{"formula": "methyl-functionalized amorphous SiO2 (model of SiOCH) with 2.8 Si-CH3/nm² and 1.4 OH/nm²", "case": "reaction tBuCOOH → O2CtBu* + H* (by O-H scission, opening one of the surface's Si-O bonds; tBuCOOH = pivalic acid), 1.45 nm² cell, gas at 10 Pa", "xc": "transition-state theory on rev-vdW-DF2//r2SCAN+rVV10", "remark": "this method missed its lab check on sticking probabilities; one patch of a glass that a learned potential made; the slab may have a lower form; with estimated vibrations", "log10 of the first-order rate constant for reaction of the adsorbed species, in s⁻¹, at 250 °C": 1.6}